Calculated properties

## InGaZnO4 in a low-density amorphous state at 5.53 g/cm³, Ga atom (bonded to 4 O at 1.79 to 1.87 Å), defect-free, quenched sample 3
HSE06 on r²SCAN geometries results
remark: such values missed their lab check; a learned potential made the glass
⁷¹Ga quadrupole coupling constant (C_Q): -17.8 MHz